Computed values

crystal & symmetry & case & functional & remark & result \\
\hline
gaseous BiBr3 & - & name: bismuth tribromide & binary-encounter-Bethe (BEB) theory on G0W0 levels//ωB97X-D3(BJ) & not checked against measurements & electron-impact total ionization cross section (TICS) at 12 eV 1.21 Å²; electron-impact total ionization cross section (TICS) at 15 eV 4.65 Å²; electron-impact total ionization cross section (TICS) at 20 eV 9.28 Å²; electron-impact total ionization cross section (TICS) at 30 eV 14.6 Å²; electron-impact total ionization cross section (TICS) at 50 eV 17.8 Å²; electron-impact total ionization cross section (TICS) at 70 eV 17.6 Å² \\
amorphous InGaZnO₄ with no adsorbates or capping groups & - & etch step COF2(g) → COF (on 1 Ga and 1 O) + F (on 2 Zn), with the surface's O-Ga and In-O formed (COF2 breaking its C-F bond), supercell cross-section 1.16 nm² & r2SCAN+rVV10 & not checked against measurements; one patch of a glass that a learned potential made; the adsorbed state is a chemically bound adduct; the path starts from an adduct & initial-state adsorption energy Ead (negative for binding) -1.48 eV \\
Os & P63/mmc & N trapped at a vacancy, vacancies in equilibrium, under 1 bar of N2, if no compound forms & PBEsol on rescaled r2SCAN geometries & not checked against measurements & log10 of the nitrogen solubility (atoms per host atom) at 100 °C -62.4; log10 of the nitrogen solubility (atoms per host atom) at 400 °C -36.5; log10 of the nitrogen solubility (atoms per host atom) at 800 °C -24.4 \\
amorphous In₂O₃ & - & O atom (bonded to 4 In; 3.12 Å from the defect) at an O vacancy holding two H (charge 0; as two H on metals; the missing O was bonded to 4 In; nearest metals In at 2.1 Å, In at 2.2 Å, In at 2.4 Å, In at 2.9 Å and In at 3.9 Å) & r²SCAN & such values missed their lab check; a learned potential made the glass & ¹⁷O quadrupolar coupling constant C_Q 3.74 MHz; asymmetry parameter η of the electric field gradient tensor 0.65 \\
Mo(CO)₆ adsorbed on monolayer WS₂ (freestanding) & - & associative (non-dissociative) adsorption at 0.72 nm⁻² & ωB97M-V//r2SCAN+rVV10 & not checked against measurements & adsorption energy (negative if bound) -0.45 eV \\
bare Pd(111) & - & ordered monolayer of the carboxylic acid C7H6O2 (R-COOH → RCOO* + ½ H2, R = phenyl) & BEEF-vdW on rev-vdW-DF2 geometries & not checked against measurements; r2SCAN+rVV10's magnetism here may be an artefact; a small difference, which magnifies errors & reaction energy ΔEr per molecule inserted into the monolayer (from 3.81 to 4.36 molecules/nm², negative if downhill) 0.3 eV \\
amorphous Ru54W36N10 & - & melt-quenched & r2SCAN on PBEsol geometries & not fully relaxed; a learned potential made the glass & DOS at EF 0.72 states/(eV atom) \\
ceria (cerium(IV) oxide) & - & Be_Ce & r²SCAN & - & shortest Be–O bond length, q = +4 1.57 Å; beryllium displacement from the lattice site in the +4 charge state 1.02 Å; shortest Be–O bond length, q = +3 1.60 Å; beryllium displacement from the lattice site in the +3 charge state 0.99 Å; shortest Be–O bond length, q = +2 1.62 Å; beryllium displacement from the lattice site in the +2 charge state 0.94 Å \\
amorphous Ga₂O₃ & - & O atom (bonded to 3 Ga at 1.82 to 2.18 Å), non-defective cell, melt-quench realization 7 & r2SCAN with semicore states & such values missed their lab check; a learned potential made the glass; the sign means little, as η is near 1 & ¹⁷O quadrupolar coupling constant C_Q 5.16 MHz \\
BN & F-43m & Cl on N's site, neutral, 1e20 defects/cm³ & HSE06 (partly with r2SCAN force constants) + T-matrix and Boltzmann transport & the same calculation in r2SCAN missed its lab check; from a small supercell, whose images affect the defect strongly & mean inverse phonon lifetime at 3 THz from the defect mass difference alone 0.066 ns⁻¹; mean inverse phonon lifetime at 4 THz from the defect mass difference alone 0.23 ns⁻¹; mean inverse phonon lifetime at 6 THz from the defect mass difference alone 1.4 ns⁻¹; mean inverse phonon lifetime at 8 THz from the defect mass difference alone 6.6 ns⁻¹; mean inverse phonon lifetime at 12 THz from the defect mass difference alone 94 ns⁻¹; mean inverse phonon lifetime at 16 THz from the defect mass difference alone 84 ns⁻¹ \\
adsorbate-free α-Al₂O₃(11̄02) & - & ordered monolayer of the thiol C6H6S (R-SH → RS* + H*, R = phenyl, H* on a surface anion), 4.11 molecules/nm², 2 per cell & r2SCAN+rVV10 on rev-vdW-DF2 geometries & this kind of calculation missed its lab check; such changes were mostly too negative & change in work function after coating, taken as the vacuum-level step with band bending neglected 0.37 eV \\
reaction Al(CH3)3* → Al(CH3)2* + CH3* on Al-terminated RuAl(100) precovered with 1.9 dmbd per nm² & - & 1.61 nm² cell, dmbd: 2,3-dimethylbutadiene & r2SCAN+rVV10//rev-vdW-DF2 & this method puts whole depositions too far uphill; the program warned about an electronic state & ΔE of reaction with adsorbates at infinite separation -0.09 eV \\
gaseous WCl5(NiPr2) & - & name: pentachloro(diisopropylamido)tungsten & ωB97M-V//ωB97X-D3(BJ) & not checked against measurements & vertical ionisation energy (VIE) 9.43 eV \\
gas-phase formation of Mo(NH₂)₂F₄ and HF from Mo(NH₂)F₅ and NH₃ by protonolysis & - & - & transition-state theory with Eckart tunneling on PW6B95-D3(BJ)//ωB97X-D3(BJ) & the same calculation in ωB97M-V missed its lab check on rates & log₁₀ of the rate coefficient in cm³ molecule⁻¹ s⁻¹ at 100 °C in the high-pressure limit -20.2; log₁₀ of the rate coefficient in cm³ molecule⁻¹ s⁻¹ at 200 °C in the high-pressure limit -19.0; log₁₀ of the rate coefficient in cm³ molecule⁻¹ s⁻¹ at 300 °C in the high-pressure limit -18.1; log₁₀ of the rate coefficient in cm³ molecule⁻¹ s⁻¹ at 400 °C in the high-pressure limit -17.5 \\
the gas-phase oxidative addition W(CO)5 + HBr → WHBr(CO)5 & - & - & CCSD(T)//ωB97X-D3(BJ) & the same calculation in ωB97M-V missed its lab check on activation energies; part of the path wasn't followed, so the barrier may be higher; its basis overbinds saddles with such heavy atoms, so the barrier is probably too low & H(TS) − ΣH(isolated starting reactants) at 298 K for step 1 of 2 on the singlet path -63.7 kJ mol⁻¹ \\
ZrSSe (S-Zr-Se from the top) on SnSe₂ in the AbC CbA stacking & - & atomic planes listed from the bottom, A/B/C for anions, layers strained to share one in-plane unit cell & HSE06-D3(BJ) on r2SCAN+rVV10 geometries & not checked against measurements & potential step (top vacuum minus bottom vacuum) 18.2 mV \\
hexagonal silicon carbide & P6₃mc, #186 & lithium interstitial at the 30-degree C-core basal-plane Shockley partial, 4H polytype, Burgers vector 1/3⟨1-100⟩, line along ⟨11-20⟩, glide plane (0001), core structure: glide set, with its core atoms paired along the line, one defect per 12.3 Å of line & r²SCAN & not checked against measurements & Fermi level above the bulk VBM at which the defect at the core changes between charge states +1 and 0 1.05 eV; Fermi level above the bulk VBM at which the defect at the core changes between charge states 0 and -1 1.32 eV \\
Cl-passivated 2×1 Si(100) surface with each dimer atom capped by a single Cl & - & one impact of a neutral 25 eV Xe atom, normal incidence aimed 1.91 Å from one Si and 0.14 Å from another, these lying 1.2 Å and 2.5 Å below the top respectively, slab at 0 K, at F_max on the projectile & PBEsol on r2SCAN geometries & not checked against measurements; one trajectory, not a mean & E_pot − E_pot(slab at rest, projectile at ∞) 8.13 eV \\
amorphous Nb2O5 & - & reaction Nb-O + H2S → Nb-SH + H-O of one molecule with one Nb-O bond, at one 1.83 Å bond picked for a low product, with the attacked Nb bonded to 5 O, and the leaving O to 2 Nb at an angle of 109° to the bond & r2SCAN on r2SCAN+rVV10 geometries & barely checked against measurements; a learned potential made the glass; probably about 0.2 eV too low, to judge by coupled cluster on molecules; the search is unsure in glasses with a metal; the attacked bond doesn't fully break & barrier height ΔE‡ relative to the infinitely separated molecule and glass 0.63 eV; barrier to reaction from the molecule's energetically most favourable state beside the bond 0.46 eV \\
m-phase HfO₂ (P21/c) containing calcium at 6.25% and niobium at 12.5% of all cations & - & fully relaxed Hf₂₆Nb₄Ca₂O₆₄ supercell, one special quasi-random structure & r²SCAN & not checked against measurements & ε∞ (mean) 4.70 \\
(0001) face of beta-Si₃N₄ carrying 6.0 NH₂ sites and 6.0 NH sites per nm² & - & band of the antisymmetric Si-C stretch of CH3 bonded to Si (mixed with the rock of CH3 bonded to Si; skeletal bend at Si bonded to two C, Cl and N; one mode per cell) at the reacting site after the step N-H* + SiMe3Cl → N-SiMe2Cl* + CH4, supercell cross-section 1.5 nm² & r2SCAN+rVV10 & the product may have lower forms & relative contribution of the named vibration to the band 47 % \\
aqueous Ge-Si scission with F⁻ as the etching species (GeH₂F-SiH₃ cluster for SiGe) & - & 3 additional explicit water molecules, 1 M etchant, direct pathway without adduct formation & DLPNO-CCSD(T)/CBS//B3LYP-D4 plus ωB97M-V/SMD solvation & this method missed its lab check; the change with temperature is unreliable; ωB97M-V's barriers for Ge and SiGe are far above those from measured etch rates & log10 of the pseudo-first-order Eyring rate constant per bond in s⁻¹ at 80 °C and 1 mol/L etchant -12.0 \\
near-interfacial O_i defect in an a-HfO₂/a-In₂O₃ stack & - & z = 6.8 Å into a-In₂O₃ (z = 0 at interface 1), bonding neighbors: q = +2, 1 In + 2 O, and q = -2, 4 In & HSE & one site in one model; the defect moves or rebonds away from this site; this method missed its lab check & isotropic part of the 17O hyperfine tensor at the atom with the largest spin, charge state +1 -71.4 MHz \\
ZB indium(III) phosphide & - & Ni_In, net charge: -1, unpaired electrons: 2, free-carrier scattering omitted & PBEsol (partly with r2SCAN force constants) + T-matrix and Boltzmann transport & the same calculation in r2SCAN missed its lab check on dopants that give free carriers; the defect's scattering is probably a little low; leaves out scattering by the defect's spin or reorientation; from a small supercell, whose images affect the defect strongly; sensitive to a small gap between the defect's levels & lattice heat conductivity for 1 × 10¹⁷ defects per cubic centimetre at 300 K 50.6 W m-1 K-1; lattice thermal conductivity (LTC) with 1 × 10^18 defects/cm^3 at T = 300 K 46.8 W m-1 K-1; kL (300 K, defect conc. 1e19 cm⁻³) 31.2 W m-1 K-1; lattice heat conductivity for 1 × 10²⁰ defects per cubic centimetre at 300 K 12.5 W m-1 K-1 \\
silicon-rich amorphous SiN:H containing 13 at.% hydrogen (modeled as Si₅₂N₅₆H₁₆) & - & one H2 molecule, lowest-energy site in one cell, centered 2.48 Å from the nearest atom of the pristine glass, shortest H–H contact 2.20 Å & r2SCAN+rVV10 & not checked against measurements; the glass is a bond-switching model & incorporation energy E_inc (free-gas reference, negative means bound) -0.14 eV; zero-point vibrational energy (ZPVE) correction to the solution energy 0.06 eV \\
rs-ZnO with 4.17 cation% Li and 4.17 cation% B & - & fully relaxed Zn₄₄Li₂B₂O₄₈ supercell, one special quasi-random structure & r2SCAN+rVV10 & - & average effective coordination number of Zn 5.7; mean bond length around Zn 2.114 Å; average effective coordination number of B 3.0; mean bond length around B 1.396 Å; average effective coordination number of Li 5.6; mean bond length around Li 2.143 Å \\
gas-phase abstraction Ni(CH3COCHCOCH3)2 + NH₂ → Ni(CH₃C(O)CHC(CH₂)O)(CH3COCHCOCH3) + NH₃ & - & acac: acetylacetonate & PW6B95-D3(BJ)//ωB97X-D3(BJ) & the same calculation in ωB97M-V missed its lab check on activation energies; a ground state's spin is unsure & transition-state enthalpy relative to the free reactants at 298 K for the quartet pathway 18.1 kJ mol⁻¹ \\
clean Al(110) + 4.4 Cl/nm² & - & recoil ejection of Al from the surface, outward normal recoil of Al (7 Al-Al, 2 Al-Cl surface bonds, depth 2.12 Å below the top atom), cell area 0.90 nm², 0 K & r2SCAN molecular dynamics & not checked against measurements & estimated asymptotic outward kinetic energy of Al for an initial recoil energy of 10.26 eV 0.17 eV; estimated asymptotic outward kinetic energy of Al for an initial recoil energy of 11.05 eV 0.36 eV; estimated asymptotic outward kinetic energy of Al for an initial recoil energy of 12.81 eV 1.61 eV; estimated asymptotic outward kinetic energy of Al for an initial recoil energy of 14.76 eV 3.99 eV \\
reaction AlH3(N(CH3)3)* → AlH2(N(CH3)3)* + H* on Al/Co-terminated CoAl(110) precovered with 6.6 CO per nm² & - & cell cross-section 0.91 nm^2 & RPBE//rev-vdW-DF2 & the saddle has no imaginary mode on a rigid slab & forward barrier Ea,fwd, referenced to the adsorbed reactant 0.99 eV; ETS relative to the gas-phase reactant -0.43 eV; ΔETS relative to the clean surface (gas-phase reference for both) 2.01 eV \\
gaseous Fe(CO)(NO)2 & - & name: carbonyldinitrosyliron & G0W0@ωB97X-D3(BJ)//ωB97X-D3(BJ) & not checked against measurements; spin-contaminated & BE of occupied level 7 (levels counted from the highest, degeneracies grouped) 10.5 eV; BE of occupied level 8 (levels counted from the highest, degeneracies grouped) 10.7 eV; BE of occupied level 9 (levels counted from the highest, degeneracies grouped) 11.2 eV; BE of occupied level 10 (levels counted from the highest, degeneracies grouped) 15.0 eV; BE of occupied level 11 (levels counted from the highest, degeneracies grouped) 15.0 eV; BE of occupied level 12 (levels counted from the highest, degeneracies grouped) 16.0 eV \\
hydroxylated rutile SnO₂(110) with 4.7 terminal OH and 4.7 bridging OH per nm² & - & reaction O-H* + Sn(OMe)4 → O-Sn(OMe)3* + MeOH (first ligand exchange), periodic surface cell, 1.29 nm² & r2SCAN+rVV10 & this method missed its lab check on barriers; a barrierless path may exist; a lower path may exist; other bonds change too; sensitive to the slab's thickness & transition-state energy relative to the adsorbed state 0.49 eV; apparent barrier referenced to separated reactants -1.50 eV; Ea,rev (from adsorbed products) 0.02 eV; ΔE‡_overall, largest rise from any state to a subsequent one, desorption step included 1.20 eV \\
P on the Si site near the interface of Si₄O₅N₂ on Si(001) & - & 3.5 Å on the silicon side of interface no. 1 & HSE & one site in one model; shallow levels aren't counted & defect charge stable across the Si bandgap 1 e \\